DFT results

r²SCAN gives orthorhombic Ir₂CoSi (space group Cmcm, no. 63) a 5d orbital population per Ir atom (occupied states) of 8.1, an occupied Ir 5d band center relative to the Fermi level of -3.60 eV, a 3d orbital population per Co atom (occupied states) of 7.6, an occupied Co 3d band center relative to the Fermi level of -2.65 eV, a 3p orbital population per Si atom (occupied states) of 2.8 and an occupied Si 3p band center relative to the Fermi level of -5.59 eV.
r²SCAN predicts that PrRh2Ge2 (space group I4/mmm) has a 5d orbital population per Pr atom (occupied states) of 2.2, an occupied Pr 5d band center relative to the Fermi level of -2.75 eV, a 4d orbital population per Rh atom (occupied states) of 8.3, an occupied Rh 4d band center relative to the Fermi level of -3.08 eV, a 4s orbital population per Ge atom (occupied states) of 1.3 and an occupied Ge 4s band center relative to the Fermi level of -9.51 eV.
r²SCAN gives Ca2Nb2O7 (space group P21) a 4d orbital population per Nb atom (occupied states) of 2.6, a niobium 4d band centre (filled states only, valence band top at zero) of -3.26 eV, a 2p orbital population per O atom (occupied states) of 5.0 and an oxygen 2p band centre (filled states only, valence band top at zero) of -1.81 eV.
r²SCAN predicts that tetragonal Sr₂RhPd₄Sn₃ (space group P-4m2, no. 115) has a 5p orbital population per Sn atom (occupied states) of 2.9 and an occupied Sn 5p band center relative to the Fermi level of -2.88 eV.
r²SCAN gives monoclinic YbYGe₂O₇ (space group C2, no. 5) a 4s orbital population per Ge atom (occupied states) of 0.5, a germanium 4s band centre (filled states only, valence band top at zero) of -7.16 eV, a 4p orbital population per Ge atom (occupied states) of 1.0, a germanium 4p band centre (filled states only, valence band top at zero) of -4.13 eV, a 2p orbital population per O atom (occupied states) of 5.0 and an oxygen 2p band centre (filled states only, valence band top at zero) of -2.36 eV.
r²SCAN+rVV10 gives triclinic C₂₈H₃₀MnN₄O₈ (space group P-1, no. 2) a 2p orbital population per N atom (occupied states) of 3.7, a nitrogen 2p band centre (filled states only, valence band top at zero) of -6.37 eV, a 1s orbital population per H atom (occupied states) of 0.6, a hydrogen 1s band centre (filled states only, valence band top at zero) of -7.49 eV, a 3d orbital population per Mn atom (occupied states) of 5.2 and a manganese 3d band centre (filled states only, valence band top at zero) of -1.82 eV.
r²SCAN predicts that orthorhombic Ti₁₂In₃Sb (space group Pmmm, no. 47) has a 5s orbital population per Sb atom (occupied states) of 1.5, an occupied Sb 5s band center relative to the Fermi level of -10.66 eV, a 5p orbital population per Sb atom (occupied states) of 3.8 and an occupied Sb 5p band center relative to the Fermi level of -4.06 eV.
r²SCAN gives orthorhombic YMnAl₃ (space group Pnma, no. 62) a 4d orbital population per Y atom (occupied states) of 2.2, an occupied Y 4d band center relative to the Fermi level of -1.98 eV, a 3d orbital population per Mn atom (occupied states) of 5.8, an occupied Mn 3d band center relative to the Fermi level of -2.63 eV, a 3p orbital population per Al atom (occupied states) of 2.3 and an occupied Al 3p band center relative to the Fermi level of -3.07 eV.
r²SCAN gives tetragonal LaPt₂Al₂ (space group I4/mmm, no. 139) a 3p orbital population per Al atom (occupied states) of 2.1 and an occupied Al 3p band center relative to the Fermi level of -3.68 eV.
r²SCAN+rVV10 predicts that monoclinic Sr₆P₂NCl₃ (space group C2/m, no. 12) has a 3p orbital population per P atom (occupied states) of 5.0, a phosphorus 3p band centre (filled states only, valence band top at zero) of -0.60 eV, a 2p orbital population per N atom (occupied states) of 4.9, a nitrogen 2p band centre (filled states only, valence band top at zero) of -0.61 eV, a 3p orbital population per Cl atom (occupied states) of 5.8 and a chlorine 3p band centre (filled states only, valence band top at zero) of -5.02 eV.
r²SCAN+rVV10 predicts that tetragonal SrSbTe₂F (space group P4/nmm, no. 129) has a 5p orbital population per Te atom (occupied states) of 4.6, a tellurium 5p band centre (filled states only, valence band top at zero) of -2.22 eV, a 2p orbital population per F atom (occupied states) of 5.8 and a fluorine 2p band centre (filled states only, valence band top at zero) of -5.89 eV.
r²SCAN predicts that orthorhombic Sc₂Ir₃Si₅ (space group Ibam, no. 72) has a 3d orbital population per Sc atom (occupied states) of 1.9, an occupied Sc 3d band center relative to the Fermi level of -2.27 eV, a 5d orbital population per Ir atom (occupied states) of 8.1, an occupied Ir 5d band center relative to the Fermi level of -3.90 eV, a 3p orbital population per Si atom (occupied states) of 2.9 and an occupied Si 3p band center relative to the Fermi level of -4.50 eV.
r²SCAN+rVV10 gives tetragonal KBiSnBr₆ (space group P4₂nm, no. 102) a 3p orbital population per K atom (occupied states) of 6.0, a potassium 3p band centre (filled states only, valence band top at zero) of -12.76 eV, a 6s orbital population per Bi atom (occupied states) of 2.0, a bismuth 6s band centre (filled states only, valence band top at zero) of -10.22 eV, a 6p orbital population per Bi atom (occupied states) of 2.0 and a 5s orbital population per Sn atom (occupied states) of 1.9.
r²SCAN gives monoclinic Ba₃Cu₄Si₄ (space group C2/m, no. 12) a 5p orbital population per Ba atom (occupied states) of 6.0, an occupied Ba 5p band center relative to the Fermi level of -13.20 eV, a 3d orbital population per Cu atom (occupied states) of 9.7, an occupied Cu 3d band center relative to the Fermi level of -3.07 eV, a 3p orbital population per Si atom (occupied states) of 3.6 and an occupied Si 3p band center relative to the Fermi level of -2.17 eV.
r²SCAN predicts that monoclinic K₂CaCeO₄ (space group P2/m, no. 10) has a 3p orbital population per K atom (occupied states) of 6.0, a potassium 3p band centre (filled states only, valence band top at zero) of -12.43 eV, a 5d orbital population per Ce atom (occupied states) of 1.5, a cerium 5d band centre (filled states only, valence band top at zero) of -1.95 eV, a 4f orbital population per Ce atom (occupied states) of 0.9 and a cerium 4f band centre (filled states only, valence band top at zero) of -0.77 eV.
r²SCAN gives rhombohedral Pd₃AuSn₆ (space group R-3m, no. 166) a 4d orbital population per Pd atom (occupied states) of 9.3, an occupied Pd 4d band center relative to the Fermi level of -3.74 eV, a 5d orbital population per Au atom (occupied states) of 9.6, an occupied Au 5d band center relative to the Fermi level of -4.88 eV, a 5s orbital population per Sn atom (occupied states) of 1.5 and an occupied Sn 5s band center relative to the Fermi level of -7.30 eV.
r²SCAN predicts that orthorhombic In₃Ga (space group Cmcm, no. 63) has a 4p orbital population per Ga atom (occupied states) of 1.9 and an occupied Ga 4p band center relative to the Fermi level of -3.52 eV.
r²SCAN predicts that hexagonal Co₃Rh (space group P6₃/mmc, no. 194) has a 3d orbital population per Co atom (occupied states) of 7.7, an occupied Co 3d band center relative to the Fermi level of -2.66 eV, a 4d orbital population per Rh atom (occupied states) of 8.4 and an occupied Rh 4d band center relative to the Fermi level of -3.05 eV.
r²SCAN predicts that LaIn2Sn2 (space group Cmcm) has a 5d orbital population per La atom (occupied states) of 2.4, an occupied La 5d band center relative to the Fermi level of -2.43 eV, a 4f orbital population per La atom (occupied states) of 0.2, an occupied La 4f band center relative to the Fermi level of -1.18 eV, a 5s orbital population per In atom (occupied states) of 1.2 and an occupied In 5s band center relative to the Fermi level of -5.02 eV.
r²SCAN+rVV10 predicts that monoclinic Lu₂BiGaS₆ (space group P2₁/m, no. 11) has a 5d orbital population per Lu atom (occupied states) of 1.8, a 4f orbital population per Lu atom (occupied states) of 14, a lutetium 4f band centre (filled states only, valence band top at zero) of -3.74 eV, a 6s orbital population per Bi atom (occupied states) of 1.9, a bismuth 6s band centre (filled states only, valence band top at zero) of -9.90 eV and a 6p orbital population per Bi atom (occupied states) of 2.1.
r²SCAN gives orthorhombic ScCoGe₃ (space group Cmmm, no. 65) a 3d orbital population per Sc atom (occupied states) of 1.8, an occupied Sc 3d band center relative to the Fermi level of -2.04 eV, a 3d orbital population per Co atom (occupied states) of 8.1, an occupied Co 3d band center relative to the Fermi level of -1.86 eV, a 4s orbital population per Ge atom (occupied states) of 1.4 and an occupied Ge 4s band center relative to the Fermi level of -9.05 eV.
r²SCAN gives orthorhombic ScIrPtZn (space group Pmmm, no. 47) a 3d orbital population per Zn atom (occupied states) of 9.9 and an occupied Zn 3d band center relative to the Fermi level of -7.48 eV.
r²SCAN gives hexagonal Y₃NiGa₅ (space group P-62m, no. 189) a 4p orbital population per Ga atom (occupied states) of 2.3 and an occupied Ga 4p band center relative to the Fermi level of -2.88 eV.
r²SCAN gives cubic Ca₂Ir₃O₉ (space group Im-3, no. 204) a 5d orbital population per Ir atom (occupied states) of 6.5, an occupied Ir 5d band center relative to the Fermi level of -4.08 eV, a 2p orbital population per O atom (occupied states) of 4.9 and an occupied O 2p band center relative to the Fermi level of -4.44 eV.
r²SCAN gives monoclinic La₃Al₂Sn₄ (space group C2/m, no. 12) a 5d orbital population per La atom (occupied states) of 2.2, an occupied La 5d band center relative to the Fermi level of -2.15 eV, a 4f orbital population per La atom (occupied states) of 0.1, an occupied La 4f band center relative to the Fermi level of -1.56 eV, a 3p orbital population per Al atom (occupied states) of 2.0 and an occupied Al 3p band center relative to the Fermi level of -3.78 eV.
r²SCAN predicts that hexagonal KSc(SeO₃)₂ (space group P6₃mc, no. 186) has a 3p orbital population per K atom (occupied states) of 6.0, a potassium 3p band centre (filled states only, valence band top at zero) of -11.58 eV, a 3d orbital population per Sc atom (occupied states) of 1.2, a scandium 3d band centre (filled states only, valence band top at zero) of -3.22 eV, a 4p orbital population per Se atom (occupied states) of 2.1 and a selenium 4p band centre (filled states only, valence band top at zero) of -4.73 eV.
r²SCAN predicts that triclinic AgSeO₄ (space group P-1, no. 2) has a 4d orbital population per Ag atom (occupied states) of 9.4, a silver 4d band centre (filled states only, valence band top at zero) of -2.99 eV, a 4p orbital population per Se atom (occupied states) of 1.4, a selenium 4p band centre (filled states only, valence band top at zero) of -6.23 eV, a 2p orbital population per O atom (occupied states) of 4.8 and an oxygen 2p band centre (filled states only, valence band top at zero) of -3.26 eV.
r²SCAN+rVV10 predicts that monoclinic InRhF₆ (space group C2/m, no. 12) has a 2p orbital population per F atom (occupied states) of 5.5 and a fluorine 2p band centre (filled states only, valence band top at zero) of -4.32 eV.
r²SCAN predicts that orthorhombic TaVW (space group Imma, no. 74) has a 5d orbital population per Ta atom (occupied states) of 3.9, an occupied Ta 5d band center relative to the Fermi level of -2.11 eV, a 3d orbital population per V atom (occupied states) of 3.9, an occupied V 3d band center relative to the Fermi level of -1.81 eV, a 5d orbital population per W atom (occupied states) of 5.1 and an occupied W 5d band center relative to the Fermi level of -2.65 eV.
r²SCAN gives hexagonal Mg₅Ga₂Al (space group P6₃/mmc, no. 194) a 4s orbital population per Ga atom (occupied states) of 1.5, an occupied Ga 4s band center relative to the Fermi level of -6.54 eV, a 4p orbital population per Ga atom (occupied states) of 3.6, an occupied Ga 4p band center relative to the Fermi level of -2.52 eV, a 3p orbital population per Al atom (occupied states) of 3.1 and an occupied Al 3p band center relative to the Fermi level of -3.43 eV.
r²SCAN gives orthorhombic V₆CuAl₅ (space group Immm, no. 71) a 3d orbital population per V atom (occupied states) of 4.0, an occupied V 3d band center relative to the Fermi level of -1.77 eV, a 3d orbital population per Cu atom (occupied states) of 9.7, an occupied Cu 3d band center relative to the Fermi level of -3.66 eV, a 3p orbital population per Al atom (occupied states) of 2.5 and an occupied Al 3p band center relative to the Fermi level of -3.58 eV.
r²SCAN gives Zr6Fe2Au (space group Immm) a 4d orbital population per Zr atom (occupied states) of 3.1, an occupied Zr 4d band center relative to the Fermi level of -1.67 eV, a 3d orbital population per Fe atom (occupied states) of 6.9, an occupied Fe 3d band center relative to the Fermi level of -2.05 eV, a 5d orbital population per Au atom (occupied states) of 9.5 and an occupied Au 5d band center relative to the Fermi level of -5.27 eV.